DFT results

Crystal, Symmetry, System, Functional, Result
AgSi₂H₂Br, #11, -, hybrid DFT (HSE06), "complexity factor of the holes in HSE06 1.8; hole mass in HSE06, in the lightest direction 0.60 mₑ; hole mass in HSE06, in the heaviest direction 36.71 mₑ; least vertical distance from the holes' band to the next, near its edge, in HSE06 0.15 eV; assured complexity factor of the holes in HSE06 1.8; assured density-of-states mass of the holes in HSE06 2.00 mₑ"
LiAgCdSiS₄, #82, -, r²SCAN+rVV10, shear modulus 18 GPa; Young's modulus 48 GPa
RhSnCl₅, #19, -, DFT (r2SCAN), computed band gap 1.92 eV
La₂CuGa₃, #191, (0001) face, DFT (r2SCAN), surface energy 1.23 J/m²
Ti4Au4C3, P-6m2, -, DFT (r2SCAN), bulk modulus 179 GPa
La₃ScMo₈Al₁₆, #139, -, DFT (r2SCAN), bulk modulus 133 GPa
CsScTe₂, #166, -, DFT (r2SCAN), net magnetic moment 0.00 μB per atom
GdAg₁₁GaAs₃Se₁₆, #8, -, DFT (r2SCAN), density 5.84 g/cm³; energy above competing phases 59 meV/atom; cohesive energy 3.02 eV/atom